r2SCAN gives Bi₃FO₁₄Se₅ in P2₁, monoclinic an elastic constant (C46) of -1.5 GPa.
r2SCAN gives CrEuHO₅ in P2₁/c, monoclinic an elastic constant (C11) of 102 GPa, an elastic constant (C12) of 20.2 GPa, an elastic constant (C13) of 43.1 GPa, an elastic constant (C22) of 72.2 GPa, an elastic constant (C23) of 44.0 GPa and an elastic constant (C33) of 115 GPa.
r2SCAN gives calcium magnesium sulfide (Ca₂MgS₃) in Immm, orthorhombic an elastic constant (C11) of 128 GPa, an elastic constant (C12) of 29.4 GPa, an elastic constant (C13) of 42.7 GPa, an elastic constant (C22) of 133 GPa, an elastic constant (C23) of 29.1 GPa and an elastic constant (C33) of 128 GPa.
r2SCAN predicts that silver rhodium fluoride (Ag₅Rh₂F₁₂) in C2/m, monoclinic has an elastic constant (C44) of 7.1 GPa, an elastic constant (C55) of 9.8 GPa, an elastic constant (C66) of 14.3 GPa, an elastic constant (C15) of 11.1 GPa, an elastic constant (C25) of 1.3 GPa and an elastic constant (C35) of -5.1 GPa.
r2SCAN+U predicts that Ba5Cr3O13 in P21 has an elastic constant (C44) of 21.6 GPa, an elastic constant (C55) of 25.0 GPa, an elastic constant (C66) of 21.9 GPa, an elastic constant (C15) of -0.9 GPa, an elastic constant (C25) of 0.2 GPa and an elastic constant (C35) of -0.5 GPa.
r2SCAN predicts that the Ba-Rh-In-Ga compound BaRh₂InGa in P4/nmm, tetragonal has an elastic constant (C11) of 129 GPa, an elastic constant (C12) of 57.0 GPa, an elastic constant (C13) of 72.2 GPa, an elastic constant (C33) of 121 GPa, an elastic constant (C44) of 25.3 GPa and an elastic constant (C66) of 34.1 GPa.
r2SCAN+rVV10 gives C12H12Ho2N2O16 in P-1 an elastic constant (C11) of 56.9 GPa, an elastic constant (C12) of 35.8 GPa, an elastic constant (C13) of 37.7 GPa, an elastic constant (C22) of 68.1 GPa, an elastic constant (C23) of 34.8 GPa and an elastic constant (C33) of 59.0 GPa.
r2SCAN gives YScO3 in Pnma an elastic constant (C44) of 83.7 GPa, an elastic constant (C55) of 87.2 GPa and an elastic constant (C66) of 107 GPa.
r2SCAN+rVV10 gives Mg(NO₃)₂·2H₂O in P2₁/c, monoclinic an elastic constant (C11) of 68.2 GPa, an elastic constant (C12) of 10.8 GPa, an elastic constant (C13) of 14.6 GPa, an elastic constant (C22) of 42.0 GPa, an elastic constant (C23) of 21.0 GPa and an elastic constant (C33) of 42.9 GPa.
r2SCAN predicts that the Sc-Pd-Ga compound Sc₃PdGa₅ in P6̄2m, hexagonal has an elastic constant (C11) of 187 GPa, an elastic constant (C12) of 56.8 GPa, an elastic constant (C13) of 71.0 GPa, an elastic constant (C33) of 184 GPa and an elastic constant (C44) of 87.1 GPa.
r2SCAN+U predicts that Cl₂CoO₆Se₂Sr₂ in P2₁/c, monoclinic has an elastic constant (C11) of 117 GPa, an elastic constant (C12) of 41.2 GPa, an elastic constant (C13) of 42.6 GPa, an elastic constant (C22) of 88.7 GPa, an elastic constant (C23) of 46.7 GPa and an elastic constant (C33) of 72.6 GPa.
r2SCAN+rVV10 predicts that the Sr-Mg-Bi compound SrMgBi₂ in I4/mmm, tetragonal has an elastic constant (C11) of 84.3 GPa, an elastic constant (C12) of 26.3 GPa, an elastic constant (C13) of 16.3 GPa, an elastic constant (C33) of 52.0 GPa, an elastic constant (C44) of 23.3 GPa and an elastic constant (C66) of 32.8 GPa.
r2SCAN gives iron silicide (FeSi) in C2/m, monoclinic an elastic constant (C44) of 114 GPa, an elastic constant (C55) of 145 GPa, an elastic constant (C66) of 158 GPa, an elastic constant (C15) of -11.9 GPa, an elastic constant (C25) of 20.7 GPa and an elastic constant (C35) of -22.7 GPa.
r2SCAN gives the Pd-Ag-Zn compound PdAgZn₄ in C2/m, monoclinic an elastic constant (C11) of 162 GPa, an elastic constant (C12) of 111 GPa, an elastic constant (C13) of 81.3 GPa, an elastic constant (C22) of 121 GPa, an elastic constant (C23) of 117 GPa and an elastic constant (C33) of 152 GPa.
r2SCAN predicts that barium copper oxide (Ba₂Cu₃O₆) in P2/m, monoclinic has an elastic constant (C46) of -0.6 GPa.
r2SCAN+U gives Na₄NiO₆Te in P1̄, triclinic an elastic constant (C24) of -13.2 GPa, an elastic constant (C25) of -0.1 GPa, an elastic constant (C26) of -1.8 GPa, an elastic constant (C34) of 10.2 GPa, an elastic constant (C35) of 3.7 GPa and an elastic constant (C36) of -5.5 GPa.